Calculated properties

With SevenNet-0 (machine-learned potential), we obtain for ZrGe$_2$O$_6$ (space group P-31m, trigonal) a G$_{VRH}$ of 100.2 GPa, a Young's modulus E in the Hill approximation of 257.8 GPa, a second-order elastic constant C$_{11}$ of 348.6 GPa, a second-order elastic constant C$_{12}$ of 145.0 GPa, a second-order elastic constant C$_{13}$ of 136.3 GPa and a second-order elastic constant C$_{33}$ of 285.9 GPa.

With SevenNet-l3i5 (machine-learned potential), we obtain for SrAg$_2$Zn (space group R3m, rhombohedral) a G$_{VRH}$ of 12.91 GPa, a Young's modulus E in the Hill approximation of 35.30 GPa, a second-order elastic constant C$_{11}$ of 78.49 GPa, a second-order elastic constant C$_{12}$ of 49.48 GPa, a second-order elastic constant C$_{13}$ of 28.31 GPa and a second-order elastic constant C$_{33}$ of 51.06 GPa.

With PET-OMAD-S (machine-learned potential), we obtain for Ba$_2$SeTe (space group Pmmn, orthorhombic) a G$_{VRH}$ of 18.09 GPa, a Young's modulus E in the Hill approximation of 46.06 GPa, a Poisson's ratio (Hill) of 0.273, a longitudinal wave speed c$_L$ in a polycrystal of 3.343 km/s, a polycrystalline transverse sound velocity of 1.869 km/s and a Debye temperature derived from elastic moduli of 183.3 K.

Calculations on Hf$_3$ZrTa$_4$Nb$_4$ (space group Cm, monoclinic) with PET-OMat-S (machine-learned potential) yield a G$_{VRH}$ of 38.48 GPa, a Young's modulus E in the Hill approximation of 105.7 GPa, a maximum phonon frequency at Γ (simulation cell) of 181.2 cm^-1, a mixing energy relative to HfTaNb and ZrTaNb in the P3m1 structure of 0.122 meV atom⁻¹, a Poisson's ratio (Hill) of 0.373 and a longitudinal wave speed c$_L$ in a polycrystal of 3.948 km/s.

Calculations on ZrCl$_2$Br$_2$ (space group P2/c, monoclinic) with rev-vdW-DF2 yield a G$_{VRH}$ of 4.99 GPa, a Young's modulus E in the Hill approximation of 13.18 GPa and a Poisson's ratio (Hill) of 0.321.

Calculations on Rb$_3$TcO$_4$ (space group I-42m, tetragonal) with MACE-MPA-0 (machine-learned potential) yield a G$_{VRH}$ of 8.46 GPa, a Young's modulus E in the Hill approximation of 23.01 GPa, a second-order elastic constant C$_{11}$ of 61.30 GPa, a second-order elastic constant C$_{12}$ of 19.10 GPa, a second-order elastic constant C$_{13}$ of 21.29 GPa and a second-order elastic constant C$_{33}$ of 25.47 GPa.

Calculations on W$_2$Mo$_{13}$ (space group P-1, triclinic) with EAM (force field) yield a G$_{VRH}$ of 128.5 GPa, a Young's modulus E in the Hill approximation of 334.5 GPa, a Poisson's ratio (Hill) of 0.301, a longitudinal wave speed c$_L$ in a polycrystal of 6.297 km/s, a polycrystalline transverse sound velocity of 3.359 km/s and a Debye temperature derived from elastic moduli of 446.2 K.

With MACE-MPA-0 (machine-learned potential), we obtain for Ta5Nb3C4 (space group Cm) a G$_{VRH}$ of 113.0 GPa, a Young's modulus E in the Hill approximation of 297.6 GPa and a Poisson's ratio (Hill) of 0.317.

With PET-MAD-S 1.6 (machine-learned potential), we obtain for NaLi$_2$TeF (space group P4/mmm, tetragonal) a G$_{VRH}$ of 30.53 GPa, a Young's modulus E in the Hill approximation of 72.87 GPa, a mixing energy relative to Na$_3$TeF and Li$_3$TeF in the Pm-3m structure of 39.30 meV atom⁻¹, a Poisson's ratio (Hill) of 0.194, a longitudinal wave speed c$_L$ in a polycrystal of 4.703 km/s and a polycrystalline transverse sound velocity of 2.899 km/s.

With MACE-MPA-0 (machine-learned potential), we obtain for Co$_5$Pd$_3$ (space group R3m, rhombohedral) a G$_{VRH}$ of 77.05 GPa, a Young's modulus E in the Hill approximation of 202.2 GPa, a second-order elastic constant C$_{11}$ of 309.8 GPa, a second-order elastic constant C$_{12}$ of 133.2 GPa, a second-order elastic constant C$_{13}$ of 98.80 GPa and a second-order elastic constant C$_{33}$ of 332.6 GPa.

With PET-OMat-S (machine-learned potential), we obtain for Co$_2$AgCu (space group R-3m, rhombohedral) a G$_{VRH}$ of 53.85 GPa, a Young's modulus E in the Hill approximation of 143.6 GPa, a second-order elastic constant C$_{11}$ of 253.2 GPa, a second-order elastic constant C$_{12}$ of 125.9 GPa, a second-order elastic constant C$_{13}$ of 76.76 GPa and a second-order elastic constant C$_{33}$ of 234.1 GPa.

With EAM (force field), we obtain for FePt$_2$Au$_3$ (space group Cm, monoclinic) a G$_{VRH}$ of 43.80 GPa, a Young's modulus E in the Hill approximation of 122.6 GPa, a maximum phonon frequency at Γ (simulation cell) of 193.7 cm^-1, a mixing energy relative to FePt$_5$ and FeAu$_5$ in the C2/m structure of 155.8 meV atom⁻¹, a Poisson's ratio (Hill) of 0.400 and a longitudinal wave speed c$_L$ in a polycrystal of 3.729 km/s.

Calculations on MnCr$_2$TeO$_8$ (space group Cmmm, orthorhombic) with MACE-MPA-0 (machine-learned potential) (remark: not the ground state) yield a G$_{VRH}$ of 87.71 GPa, a Young's modulus E in the Hill approximation of 227.8 GPa, a Poisson's ratio (Hill) of 0.299, a longitudinal wave speed c$_L$ in a polycrystal of 7.550 km/s, a polycrystalline transverse sound velocity of 4.044 km/s and a Debye temperature derived from elastic moduli of 610.3 K.

With PET-OMat-S+D3(BJ) (machine-learned potential), we obtain for AlGa$_2$Se$_3$ (space group P-1, triclinic) a G$_{VRH}$ of 17.12 GPa, a Young's modulus E in the Hill approximation of 42.40 GPa, a maximum phonon frequency at Γ (simulation cell) of 377.4 cm^-1, a mixing energy relative to GaSe and AlSe in the R-3m structure of -12.43 meV atom⁻¹ and a Poisson's ratio (Hill) of 0.238.

Calculations on Nb$_5$Ge (space group Cmmm, orthorhombic) with SevenNet-l3i5 (machine-learned potential) (remark: doubtful: it relaxed to a cell whose proportions differ from the given one's by over 8%) yield a G$_{VRH}$ of 18.80 GPa, a Young's modulus E in the Hill approximation of 54.41 GPa, a Poisson's ratio (Hill) of 0.447, a longitudinal wave speed c$_L$ in a polycrystal of 4.849 km/s, a polycrystalline transverse sound velocity of 1.503 km/s and a Debye temperature derived from elastic moduli of 195.0 K.

Calculations on CuAlTeS (space group P-4) with PET-MAD-S 1.6+D3(BJ) (machine-learned potential) yield a G$_{VRH}$ of 28.61 GPa, a Young's modulus E in the Hill approximation of 75.20 GPa, a second-order elastic constant C$_{11}$ of 90.44 GPa, a second-order elastic constant C$_{12}$ of 56.48 GPa, a second-order elastic constant C$_{13}$ of 55.93 GPa and a second-order elastic constant C$_{33}$ of 90.26 GPa.